DFT results

monoclinic BiHgO2Cl [P2_1/m], (101) slab by r2SCAN+rVV10 → specific surface energy 0.48 J/m²